Formula; Symmetry; System; Method; Result
SnPb2SeTe2; No. 164; +2.4% uniaxial strain along [11-20], other dimensions held; SevenNet-0 (machine-learned potential); "strain energy 3.959 meV/atom; stress along the uniaxial loading direction (positive for tension) 1.569 GPa"
Mn2Co4GeSb; No. 166; -2% biaxial strain in the (0001) plane; PET-OMat-S (machine-learned potential); "strain energy 11.69 meV/atom; mean in-plane stress σ_∥ (positive = tensile) -7.545 GPa"